{"compound": "Ti3VRh4", "space_group": "#139", "method": "PBEsol", "elastic tensor component C13 [GPa]": 179.0, "elastic tensor component C33 [GPa]": 311.0, "elastic tensor component C44 [GPa]": 72.13, "largest on-site spin moment [μB]": 1.057, "ν_VRH": 0.355, "longitudinal sound velocity v_l (polycrystalline) [km/s]": 5.853}
{"compound": "PdAuIn2", "space_group": "#164", "method": "PBEsol", "elastic tensor component C13 [GPa]": 77.87, "elastic tensor component C33 [GPa]": 192.7, "elastic tensor component C44 [GPa]": 37.76, "ν_VRH": 0.425}
{"compound": "Fe9Al2Zn", "space_group": "#164", "method": "r²SCAN", "elastic tensor component C13 [GPa]": 80.40, "elastic tensor component C33 [GPa]": 348.3, "elastic tensor component C44 [GPa]": 49.63, "largest on-site spin moment [μB]": 2.643, "ν_VRH": 0.366, "longitudinal sound velocity v_l (polycrystalline) [km/s]": 5.759}
{"compound": "Rb2ZnSnTe4", "space_group": "#121", "method": "PBEsol", "elastic tensor component C13 [GPa]": 8.42, "elastic tensor component C33 [GPa]": 48.28, "elastic tensor component C44 [GPa]": 8.03, "ν_VRH": 0.272, "longitudinal sound velocity v_l (polycrystalline) [km/s]": 2.477, "S-wave velocity of the polycrystalline material [km/s]": 1.387}
{"compound": "InAl4As4Sb", "space_group": "I-4m2", "method": "PBEsol", "elastic tensor component C13 [GPa]": 49.21, "elastic tensor component C33 [GPa]": 93.11, "elastic tensor component C44 [GPa]": 43.30, "ν_VRH": 0.277, "Vickers hardness predicted by an empirical model [GPa]": 5.088, "longitudinal sound velocity v_l (polycrystalline) [km/s]": 5.068}
{"compound": "ScAsO3", "space_group": "R3m", "method": "LDA", "elastic tensor component C13 [GPa]": 61.76, "elastic tensor component C33 [GPa]": 98.88, "elastic tensor component C44 [GPa]": 25.22, "ν_VRH": 0.349, "longitudinal sound velocity v_l (polycrystalline) [km/s]": 5.944, "S-wave velocity of the polycrystalline material [km/s]": 2.865}
{"compound": "Al2SnTe", "space_group": "I-42d", "method": "PBEsol", "elastic tensor component C13 [GPa]": 34.19, "elastic tensor component C33 [GPa]": 67.84, "elastic tensor component C44 [GPa]": 29.23, "ν_VRH": 0.282, "longitudinal sound velocity v_l (polycrystalline) [km/s]": 4.286, "S-wave velocity of the polycrystalline material [km/s]": 2.360}
{"compound": "MgBeGe2P4", "space_group": "#82", "method": "PBEsol", "elastic tensor component C13 [GPa]": 58.63, "elastic tensor component C33 [GPa]": 122.0, "elastic tensor component C44 [GPa]": 54.89, "ν_VRH": 0.269, "longitudinal sound velocity v_l (polycrystalline) [km/s]": 6.475, "S-wave velocity of the polycrystalline material [km/s]": 3.640}
{"compound": "TiFeIr6", "space_group": "P-6m2", "method": "r²SCAN", "remark": "not the ground state", "elastic tensor component C13 [GPa]": 183.8, "elastic tensor component C33 [GPa]": 566.0, "elastic tensor component C44 [GPa]": 121.1, "largest on-site spin moment [μB]": 3.083, "ν_VRH": 0.285, "longitudinal sound velocity v_l (polycrystalline) [km/s]": 5.255}
{"compound": "RaMgBiH", "space_group": "#156", "method": "r²SCAN", "elastic tensor component C13 [GPa]": 16.49, "elastic tensor component C33 [GPa]": 42.46, "elastic tensor component C44 [GPa]": 25.03, "ν_VRH": 0.218, "longitudinal sound velocity v_l (polycrystalline) [km/s]": 3.059, "S-wave velocity of the polycrystalline material [km/s]": 1.836}
{"compound": "MoCu2", "space_group": "I4/mmm", "method": "PBEsol", "elastic tensor component C13 [GPa]": 181.4, "elastic tensor component C33 [GPa]": 231.6, "elastic tensor component C44 [GPa]": 127.8, "ν_VRH": 0.346, "longitudinal sound velocity v_l (polycrystalline) [km/s]": 5.538, "S-wave velocity of the polycrystalline material [km/s]": 2.688}
{"compound": "CuH4WNTe4", "space_group": "#82", "method": "rev-vdW-DF2", "elastic tensor component C13 [GPa]": 12.49, "elastic tensor component C33 [GPa]": 49.99, "elastic tensor component C44 [GPa]": 5.55, "ν_VRH": 0.331}
{"compound": "1T-TaSe2", "space_group": "#164", "method": "BEEF-vdW", "elastic tensor component C13 [GPa]": 0.10, "elastic tensor component C33 [GPa]": 9.82, "elastic tensor component C44 [GPa]": 3.95, "ν_VRH": 0.170}
{"compound": "Mn2Rh3Ge", "space_group": "#164", "method": "r²SCAN", "elastic tensor component C13 [GPa]": 119.0, "elastic tensor component C33 [GPa]": 345.5, "elastic tensor component C44 [GPa]": 89.40, "largest on-site spin moment [μB]": 3.949, "orbital magnetic moment of the most magnetic element [μB]": 0.014, "ν_VRH": 0.288}
{"compound": "Ni3Fe", "space_group": "I4/mmm", "system": "on the lattice of Ni3Al", "method": "r²SCAN", "elastic tensor component C13 [GPa]": 176.3, "elastic tensor component C33 [GPa]": 262.2, "elastic tensor component C44 [GPa]": 144.5, "largest on-site spin moment [μB]": 3.146, "ν_VRH": 0.301, "longitudinal sound velocity v_l (polycrystalline) [km/s]": 5.996, "experiment": "unstrained Ni3Fe (Cu3Au type, Pm-3m): ordered moment = 2.97 μB (for Fe, ordered, neutron diffraction)"}
{"compound": "Ag2ClI", "space_group": "#156", "method": "GFN1-xTB (tight binding)", "elastic tensor component C13 [GPa]": 31.29, "elastic tensor component C33 [GPa]": 53.29, "elastic tensor component C44 [GPa]": 4.90, "ν_VRH": 0.415, "longitudinal sound velocity v_l (polycrystalline) [km/s]": 3.121, "S-wave velocity of the polycrystalline material [km/s]": 1.192}
{"compound": "Ni2CuSn", "space_group": "#123", "method": "PBEsol", "elastic tensor component C13 [GPa]": 145.6, "elastic tensor component C33 [GPa]": 231.5, "elastic tensor component C44 [GPa]": 88.13, "ν_VRH": 0.326, "longitudinal sound velocity v_l (polycrystalline) [km/s]": 5.202, "S-wave velocity of the polycrystalline material [km/s]": 2.642}
{"compound": "AgCu2VSe4", "space_group": "#111", "method": "r²SCAN", "elastic tensor component C13 [GPa]": 15.88, "elastic tensor component C33 [GPa]": 55.83, "elastic tensor component C44 [GPa]": 10.88, "ν_VRH": 0.282, "longitudinal sound velocity v_l (polycrystalline) [km/s]": 3.229, "S-wave velocity of the polycrystalline material [km/s]": 1.779}
{"compound": "ScMnGe", "space_group": "#189", "method": "PBEsol", "elastic tensor component C13 [GPa]": 87.52, "elastic tensor component C33 [GPa]": 161.9, "elastic tensor component C44 [GPa]": 95.67, "largest on-site spin moment [μB]": 2.221, "ν_VRH": 0.239, "longitudinal sound velocity v_l (polycrystalline) [km/s]": 6.080}
{"compound": "AuSi", "space_group": "#194", "method": "PBEsol", "elastic tensor component C13 [GPa]": 87.66, "elastic tensor component C33 [GPa]": 241.9, "elastic tensor component C44 [GPa]": 12.87, "ν_VRH": 0.419, "longitudinal sound velocity v_l (polycrystalline) [km/s]": 3.788, "S-wave velocity of the polycrystalline material [km/s]": 1.413}
{"compound": "CoSc2O", "space_group": "#166", "method": "PBEsol", "elastic tensor component C13 [GPa]": 90.60, "elastic tensor component C33 [GPa]": 261.6, "elastic tensor component C44 [GPa]": 55.24, "ν_VRH": 0.311, "longitudinal sound velocity v_l (polycrystalline) [km/s]": 6.522, "S-wave velocity of the polycrystalline material [km/s]": 3.417}
{"compound": "V4TiSSe9", "space_group": "#156", "method": "rVV10", "elastic tensor component C13 [GPa]": 19.71, "elastic tensor component C33 [GPa]": 45.25, "elastic tensor component C44 [GPa]": 14.27, "largest on-site spin moment [μB]": 0.873, "ν_VRH": 0.238}
{"compound": "WRh2", "space_group": "#139", "method": "r²SCAN", "elastic tensor component C13 [GPa]": 188.2, "elastic tensor component C33 [GPa]": 455.7, "elastic tensor component C44 [GPa]": 161.1, "ν_VRH": 0.290, "longitudinal sound velocity v_l (polycrystalline) [km/s]": 5.574, "S-wave velocity of the polycrystalline material [km/s]": 3.034}
{"compound": "ScPt2Ag", "space_group": "#123", "method": "r²SCAN", "elastic tensor component C13 [GPa]": 139.3, "elastic tensor component C33 [GPa]": 269.6, "elastic tensor component C44 [GPa]": 86.03, "ν_VRH": 0.314, "longitudinal sound velocity v_l (polycrystalline) [km/s]": 4.469, "S-wave velocity of the polycrystalline material [km/s]": 2.325}
{"compound": "Eu2Zn2GeSn", "space_group": "#187", "method": "HSE06", "remark": "doubtful: it relaxed to a cell whose proportions differ from the given one's by over 8%", "elastic tensor component C13 [GPa]": 24.68, "elastic tensor component C33 [GPa]": 44.77, "elastic tensor component C44 [GPa]": 35.23, "largest on-site spin moment [μB]": 6.988, "ν_VRH": 0.185, "longitudinal sound velocity v_l (polycrystalline) [km/s]": 3.644}
{"compound": "BaTiP2", "space_group": "#166", "method": "PBEsol", "elastic tensor component C13 [GPa]": 59.67, "elastic tensor component C33 [GPa]": 151.5, "elastic tensor component C44 [GPa]": 60.13, "ν_VRH": 0.276, "longitudinal sound velocity v_l (polycrystalline) [km/s]": 5.245, "S-wave velocity of the polycrystalline material [km/s]": 2.915}
{"compound": "Cs5AuAs2", "space_group": "#166", "method": "PBEsol", "elastic tensor component C13 [GPa]": 5.73, "elastic tensor component C33 [GPa]": 40.37, "elastic tensor component C44 [GPa]": 3.87, "ν_VRH": 0.326, "longitudinal sound velocity v_l (polycrystalline) [km/s]": 2.179, "S-wave velocity of the polycrystalline material [km/s]": 1.107}
{"compound": "W2MnPtNi2", "space_group": "#99", "method": "PBEsol", "remark": "not the ground state", "elastic tensor component C13 [GPa]": 189.2, "elastic tensor component C33 [GPa]": 367.2, "elastic tensor component C44 [GPa]": 126.8, "largest on-site spin moment [μB]": 2.218, "ν_VRH": 0.336, "longitudinal sound velocity v_l (polycrystalline) [km/s]": 5.004}
{"compound": "Al6As5Sb", "space_group": "#156", "method": "r²SCAN", "elastic tensor component C13 [GPa]": 35.12, "elastic tensor component C33 [GPa]": 146.1, "elastic tensor component C44 [GPa]": 37.14, "ν_VRH": 0.253, "Vickers hardness predicted by an empirical model [GPa]": 6.383, "longitudinal sound velocity v_l (polycrystalline) [km/s]": 5.790}
{"compound": "Pt4Fe4Ga", "space_group": "#139", "method": "r²SCAN", "elastic tensor component C13 [GPa]": 159.0, "elastic tensor component C33 [GPa]": 271.2, "elastic tensor component C44 [GPa]": 80.92, "largest on-site spin moment [μB]": 3.135, "ν_VRH": 0.364, "longitudinal sound velocity v_l (polycrystalline) [km/s]": 4.420}
{"compound": "PtPd2Tl", "space_group": "#123", "method": "PBEsol", "elastic tensor component C13 [GPa]": 166.2, "elastic tensor component C33 [GPa]": 212.9, "elastic tensor component C44 [GPa]": 70.16, "ν_VRH": 0.387, "longitudinal sound velocity v_l (polycrystalline) [km/s]": 3.913, "S-wave velocity of the polycrystalline material [km/s]": 1.679}
{"compound": "EuCu2Al", "space_group": "#166", "method": "PBEsol", "elastic tensor component C13 [GPa]": 29.97, "elastic tensor component C33 [GPa]": 69.95, "elastic tensor component C44 [GPa]": 20.38, "largest on-site spin moment [μB]": 6.724, "ν_VRH": 0.272, "longitudinal sound velocity v_l (polycrystalline) [km/s]": 3.979}